With DFT-r2SCAN, we obtain for orthorhombic CaGa2Al4 (space group Cmmm, No. 65) a Ca 3d PDOS at EF (states/eV/Ca atom) of 0.28, a Ga 4s PDOS at EF (states/eV/Ga atom) of 0.058, a Ga 4p PDOS at EF (states/eV/Ga atom) of 0.36 and an Al 3p PDOS at EF (states/eV/Al atom) of 0.22. Calculations on cubic Y12Fe6Ge (space group Im-3, No. 204) with DFT-r2SCAN yield a Vzz(Y) of -6.95 ×10²¹ V/m², a quadrupole asymmetry parameter for yttrium of 0.34, a Vzz(Fe) of -5.12 ×10²¹ V/m², a quadrupole asymmetry parameter for iron of 0.29 and a Vzz(Ge) of 0.00 ×10²¹ V/m². Calculations on orthorhombic Ni3Cu3Zn2 (space group Pmmm, No. 47) with DFT-r2SCAN yield a density of states at the Fermi energy of 0.39 per eV per atom. With r2SCAN+rVV10, we obtain for Sc6Sn2BiTe3 (space group C2/m) a density of states at the Fermi energy of 0.25 per eV per atom. Calculations on NiZn8 (space group I4/mmm) with DFT-r2SCAN yield a Vzz(Ni) of 0.62 ×10²¹ V/m², a quadrupole asymmetry parameter for nickel of 0.00, an abs(CQ) for Ni of 2.42 MHz and a highest NQR transition frequency for Ni of 1.21 MHz. With DFT-r2SCAN, we obtain for monoclinic La7NiPt4 (space group Cm, No. 8) a resistivity–mean free path product along the worst axis of 30.9 ×10⁻¹⁶ Ω m². Calculations on orthorhombic AmP3O9 (space group C2221, No. 20) with DFT-r2SCAN yield an O 2p electron count per atom (filled states) of 4.8 and an occupied O 2p band center relative to the valence band maximum of -4.65 eV. With DFT-r2SCAN, we obtain for hexagonal Zr4InSnC2 (space group P-6m2, No. 187) a V/N of 18 Å³/atom.